Simulation summary

Within r²SCAN+rVV10, anatase-type TiO2 doped with 1 Ti-site Sc and 1 O-site Cl per 16 formula units (lowest in energy of the configurations tested, no applied stress, space group Pm) (remark: not checked against measurements) is found to have a mean distance between titanium and its coordinating neighbours of 1.944 Å, an effective coordination number (ECoN) of Ti of 5.7, a mean distance between scandium and its coordinating neighbours of 2.069 Å and an effective coordination number (ECoN) of Sc of 5.9.